Simulation summary

GGA-PBEsol predicts that AlGa2InP4 (R3m, no. 160) (remark: doubtful) has a lattice thermal conductivity along the c axis at 300 K of 18.90 W/(m K). GGA-PBEsol gives MnRh2Ga (Fm-3m) (-0.75% uniaxial strain along [001]) a volume of 13 Å³ per atom.